Simulation summary

According to DFT-PBEsol, a slab model of the (001) surface of AgMg2 (about 10 Å thick, with Cd for the outermost Mg) has a work function Φ of 3.9 eV.